First-principles data

## LiAgGa2S4 (space group I-42m, No. 121)
DFT (PBEsol) results
mean atomic volume: 20.1 Å3/atom

## AgIn (space group R-3m, No. 166)
DFT (PBE) results
mean atomic volume: 21.5 Å3/atom

## ordered In0.125Al0.875N (space group P3m1, No. 156)
PET-OMAD-S (machine-learned potential) results
mean atomic volume: 11.1 Å3/atom

## In2BAs3 (space group P3m1, No. 156)
DFT (PBE) results
mean atomic volume: 24.3 Å3/atom